PdCrTiO$_{6}$ (P4$_{2}$nm)
functional: DFT (r2SCAN)
formation energy: -2.0 eV/atom

grattarolaite (Fe$_{3}$O$_{3}$(PO$_{4}$))
functional: r²SCAN+U
formation energy: -2.0 eV/atom

CaLaCoNbO$_{6}$ (P2$_{1}$)
functional: DFT (r2SCAN)
formation energy: -2.9 eV/atom

ZrSeS (P3m1)
functional: r²SCAN+rVV10
formation energy: -1.7 eV/atom

V$_{6}$O$_{13}$ (C2/m)
functional: hybrid DFT (HSE06)
formation energy: -2.5 eV/atom
observed: formation enthalpy = -1062 kcal/mol, or -2.424 eV/atom (298 K)

TaNiTe$_{2}$ (Pmna)
functional: r²SCAN+rVV10
formation energy: -0.4 eV/atom

Sc$_{6}$Se$_{5}$ (C2/m)
functional: DFT (r2SCAN)
formation energy: -1.6 eV/atom

Sc$_{3}$Pd$_{4}$Sn (Im$\bar{3}$m)
functional: DFT (r2SCAN)
formation energy: -0.8 eV/atom

SrMg$_{2}$Pd (Cmcm)
functional: DFT (r2SCAN)
formation energy: -0.4 eV/atom

Sr2FeAlO6 (Fm-3m)
functional: r²SCAN+U
formation energy: -2.6 eV/atom

Rh5AuGa4 (R-3m)
functional: DFT (r2SCAN)
formation energy: -0.6 eV/atom

Pr$_{2}$Sm$_{3}$Sn$_{4}$ (P2$_{1}$/c)
functional: DFT (r2SCAN)
formation energy: -0.9 eV/atom